Simulation summary

Calculations on the (100) surface plane of TbIrSi3 in I4mm (8.3 Å film) with PBEsol yield a surface energy of 1.47 J/m2.
With SOGGA, we obtain for the (001) surface of Au5Ag2In3 in C2/c (10.3 Å film) (remark: doubtful: it includes the strain energy of another functional's geometry) a surface energy of 1.00 J/m2.